Calculated properties

- a-B0.53Ca0.2Si0.18Al0.09O1.49: r2SCAN with HSE06's shift (remark: a learned potential made the glass) computed Tauc optical gap 6.912 eV, RI at 633 nm 1.574
- amorphous Al50Si50 oxynitride with 8% N: r2SCAN+rVV10 (remark: a learned potential made the glass) harmonic specific heat at 100 K 0.243 J/(g K), harmonic specific heat at 150 K 0.405 J/(g K), harmonic specific heat at 200 K 0.545 J/(g K), harmonic specific heat at 250 K 0.661 J/(g K), harmonic specific heat at 300 K 0.757 J/(g K), harmonic specific heat at 400 K 0.898 J/(g K)
- a-Ge0.28Te0.48Se0.24: r2SCAN+rVV10 (remark: a learned potential made the glass) mean Born effective charge (BEC) on germanium atoms 2.31 e, mean Born effective charge (BEC) on selenium atoms -1.56 e, mean Born effective charge (BEC) on tellurium atoms -0.55 e
- amorphous Fe–Si–B alloy (81 at.% Fe, 5 at.% Si and 14 at.% B): r2SCAN meta-GGA (remark: a learned potential made the glass) density 7.26 g cm⁻³